{"compound": "RhPd₃Pt₄", "space_group": "I4/mmm", "method": "r²SCAN", "volume-normalized absorption cross section of a small nanosphere in water (400–700 nm) [μm²/μm³]": 11, "volume-normalized absorption cross section of a small nanosphere in water (700–1350 nm) [μm²/μm³]": 2.0}
{"compound": "Nb₅Ga₂Al", "space_group": "I4/mcm", "method": "r²SCAN", "volume-normalized absorption cross section of a small nanosphere in water (400–700 nm) [μm²/μm³]": 12, "volume-normalized absorption cross section of a small nanosphere in water (700–1350 nm) [μm²/μm³]": 4.8}
{"compound": "BaZnGa₂", "space_group": "R3̄m", "method": "r²SCAN", "volume-normalized absorption cross section of a small nanosphere in water (400–700 nm) [μm²/μm³]": 13, "volume-normalized absorption cross section of a small nanosphere in water (700–1350 nm) [μm²/μm³]": 6.8}
{"compound": "HfRhIr", "space_group": "P6₃/mmc", "method": "r²SCAN", "volume-normalized absorption cross section of a small nanosphere in water (400–700 nm) [μm²/μm³]": 9.3, "volume-normalized absorption cross section of a small nanosphere in water (700–1350 nm) [μm²/μm³]": 5.6}
{"compound": "Zr3Rh2Ga4", "space_group": "P-6", "method": "r²SCAN", "volume-normalized absorption cross section of a small nanosphere in water (400–700 nm) [μm²/μm³]": 13, "volume-normalized absorption cross section of a small nanosphere in water (700–1350 nm) [μm²/μm³]": 3.6}
{"compound": "ScMoC₂", "space_group": "R3̄m", "method": "r²SCAN", "volume-normalized absorption cross section of a small nanosphere in water (400–700 nm) [μm²/μm³]": 13, "volume-normalized absorption cross section of a small nanosphere in water (700–1350 nm) [μm²/μm³]": 6.4}
{"compound": "YPd4", "space_group": "Imma", "method": "r²SCAN", "volume-normalized absorption cross section of a small nanosphere in water (400–700 nm) [μm²/μm³]": 15, "volume-normalized absorption cross section of a small nanosphere in water (700–1350 nm) [μm²/μm³]": 5.4}
{"compound": "Ni5B2", "space_group": "C2/c", "method": "r²SCAN", "volume-normalized absorption cross section of a small nanosphere in water (400–700 nm) [μm²/μm³]": 20, "volume-normalized absorption cross section of a small nanosphere in water (700–1350 nm) [μm²/μm³]": 4.5}
{"compound": "NbVAl₆", "space_group": "P4/mmm", "method": "r²SCAN", "volume-normalized absorption cross section of a small nanosphere in water (400–700 nm) [μm²/μm³]": 7.1, "volume-normalized absorption cross section of a small nanosphere in water (700–1350 nm) [μm²/μm³]": 1.9}
{"compound": "Ta2PtS5", "space_group": "Cmcm", "method": "r2SCAN+rVV10", "volume-normalized absorption cross section of a small nanosphere in water (400–700 nm) [μm²/μm³]": 8.2, "volume-normalized absorption cross section of a small nanosphere in water (700–1350 nm) [μm²/μm³]": 3.3}
{"compound": "Ta₃GaC", "space_group": "Cmcm", "method": "r²SCAN", "volume-normalized absorption cross section of a small nanosphere in water (400–700 nm) [μm²/μm³]": 13, "volume-normalized absorption cross section of a small nanosphere in water (700–1350 nm) [μm²/μm³]": 4.7}
{"compound": "Ta₂Co₃", "space_group": "Fdd2", "method": "r²SCAN", "volume-normalized absorption cross section of a small nanosphere in water (400–700 nm) [μm²/μm³]": 9.7, "volume-normalized absorption cross section of a small nanosphere in water (700–1350 nm) [μm²/μm³]": 3.0}
{"compound": "Sc₂PdAl₆", "space_group": "P3̄m1", "method": "r²SCAN", "volume-normalized absorption cross section of a small nanosphere in water (400–700 nm) [μm²/μm³]": 14, "volume-normalized absorption cross section of a small nanosphere in water (700–1350 nm) [μm²/μm³]": 4.4}
{"compound": "Mg₃Ga₂Al", "space_group": "Ibam", "method": "r²SCAN", "volume-normalized absorption cross section of a small nanosphere in water (400–700 nm) [μm²/μm³]": 6.6, "volume-normalized absorption cross section of a small nanosphere in water (700–1350 nm) [μm²/μm³]": 3.6}
{"compound": "Mg₃CuZn₂", "space_group": "Cmmm", "method": "r²SCAN", "volume-normalized absorption cross section of a small nanosphere in water (400–700 nm) [μm²/μm³]": 7.8, "volume-normalized absorption cross section of a small nanosphere in water (700–1350 nm) [μm²/μm³]": 1.6}
{"compound": "La₂RhS", "space_group": "Cmcm", "method": "r2SCAN+rVV10", "volume-normalized absorption cross section of a small nanosphere in water (400–700 nm) [μm²/μm³]": 21, "volume-normalized absorption cross section of a small nanosphere in water (700–1350 nm) [μm²/μm³]": 6.7}
{"compound": "Mg₃InAl", "space_group": "Pnma", "method": "r²SCAN", "volume-normalized absorption cross section of a small nanosphere in water (400–700 nm) [μm²/μm³]": 5.6, "volume-normalized absorption cross section of a small nanosphere in water (700–1350 nm) [μm²/μm³]": 1.7}
{"compound": "RhTiTe4", "space_group": "C2/m", "method": "r2SCAN+rVV10", "volume-normalized absorption cross section of a small nanosphere in water (400–700 nm) [μm²/μm³]": 13, "volume-normalized absorption cross section of a small nanosphere in water (700–1350 nm) [μm²/μm³]": 4.4}
{"compound": "In₂Ga₃Bi₂", "space_group": "C2/m", "method": "r2SCAN+rVV10", "volume-normalized absorption cross section of a small nanosphere in water (400–700 nm) [μm²/μm³]": 7.8, "volume-normalized absorption cross section of a small nanosphere in water (700–1350 nm) [μm²/μm³]": 1.8}
{"compound": "LaMg2GaSi", "space_group": "I4mm", "method": "r²SCAN", "volume-normalized absorption cross section of a small nanosphere in water (400–700 nm) [μm²/μm³]": 15, "volume-normalized absorption cross section of a small nanosphere in water (700–1350 nm) [μm²/μm³]": 6.6}
{"compound": "Ba₃In₂Sn₉", "space_group": "Immm", "method": "r²SCAN", "volume-normalized absorption cross section of a small nanosphere in water (400–700 nm) [μm²/μm³]": 13, "volume-normalized absorption cross section of a small nanosphere in water (700–1350 nm) [μm²/μm³]": 3.9}
{"compound": "RbKAl₂Sn₂", "space_group": "P4mm", "method": "r²SCAN", "volume-normalized absorption cross section of a small nanosphere in water (400–700 nm) [μm²/μm³]": 10, "volume-normalized absorption cross section of a small nanosphere in water (700–1350 nm) [μm²/μm³]": 3.7}
{"compound": "Sc₂NiPd", "space_group": "P4/mmm", "method": "r²SCAN", "volume-normalized absorption cross section of a small nanosphere in water (400–700 nm) [μm²/μm³]": 25, "volume-normalized absorption cross section of a small nanosphere in water (700–1350 nm) [μm²/μm³]": 8.4}
{"compound": "Pd₅Cu₃", "space_group": "Cmmm", "method": "r²SCAN", "volume-normalized absorption cross section of a small nanosphere in water (400–700 nm) [μm²/μm³]": 19, "volume-normalized absorption cross section of a small nanosphere in water (700–1350 nm) [μm²/μm³]": 4.0}
{"compound": "Sn₅Bi", "space_group": "P6/mmm", "method": "r²SCAN", "volume-normalized absorption cross section of a small nanosphere in water (400–700 nm) [μm²/μm³]": 4.9, "volume-normalized absorption cross section of a small nanosphere in water (700–1350 nm) [μm²/μm³]": 1.4}
{"compound": "La₂Ni₄Ge₃Sb", "space_group": "P4̄m2", "method": "r²SCAN", "volume-normalized absorption cross section of a small nanosphere in water (400–700 nm) [μm²/μm³]": 18, "volume-normalized absorption cross section of a small nanosphere in water (700–1350 nm) [μm²/μm³]": 8.1}
{"compound": "CaLaSeS", "space_group": "R3m", "method": "r2SCAN+rVV10", "volume-normalized absorption cross section of a small nanosphere in water (400–700 nm) [μm²/μm³]": 11, "volume-normalized absorption cross section of a small nanosphere in water (700–1350 nm) [μm²/μm³]": 29}
{"compound": "Ta₂WMn", "space_group": "Pmma", "method": "r²SCAN", "volume-normalized absorption cross section of a small nanosphere in water (400–700 nm) [μm²/μm³]": 10, "volume-normalized absorption cross section of a small nanosphere in water (700–1350 nm) [μm²/μm³]": 4.6}
{"compound": "WNi₂Zn", "space_group": "P4/mmm", "method": "r²SCAN", "volume-normalized absorption cross section of a small nanosphere in water (400–700 nm) [μm²/μm³]": 14, "volume-normalized absorption cross section of a small nanosphere in water (700–1350 nm) [μm²/μm³]": 4.7}
{"compound": "Ti₄CP₂N", "space_group": "P3̄m1", "method": "r²SCAN", "volume-normalized absorption cross section of a small nanosphere in water (400–700 nm) [μm²/μm³]": 13, "volume-normalized absorption cross section of a small nanosphere in water (700–1350 nm) [μm²/μm³]": 5.5}
{"compound": "Cu₄Ag", "space_group": "Pmmn", "method": "r²SCAN", "volume-normalized absorption cross section of a small nanosphere in water (400–700 nm) [μm²/μm³]": 29, "volume-normalized absorption cross section of a small nanosphere in water (700–1350 nm) [μm²/μm³]": 1.2}
{"compound": "Pd₆Cu₅Ge", "space_group": "Immm", "method": "r²SCAN", "volume-normalized absorption cross section of a small nanosphere in water (400–700 nm) [μm²/μm³]": 21, "volume-normalized absorption cross section of a small nanosphere in water (700–1350 nm) [μm²/μm³]": 4.4}